First-principles data

BLYP predicts that cubic perovskite CsCdCl3 (+1.5% biaxial strain in the (001) plane) (remark: without LO-TO splitting) has a highest-frequency Γ mode without LO–TO splitting of 201 cm⁻¹.

PET-OMat-S (machine-learned potential) predicts that Rh [P63/mmc] (+1% biaxial strain in the (0001) plane) has an E(ε) − E(0) of 3.932 meV atom⁻¹ and an average in-plane stress (tensile positive) of 4.368 GPa.

HSE06+D3 gives RhAlI6 [C2] (remark: without LO-TO splitting) a highest-frequency Γ mode without LO–TO splitting of 265 cm⁻¹.

Experiment gives TeO2 (P41212) a formation enthalpy of -77.69 kcal/mol (298 K). hybrid DFT (HSE06) predicts that TeO2 [Ima2] (remark: doubtful: it includes the strain energy of another functional's geometry) has a formation energy from the elements of -0.89 eV/atom.